Simulation summary

| formula | theory | net magnetic moment [μB/atom] |
|---|---|---|
| β-pyrochlore KOs2O6 | MS2 | 0.0 |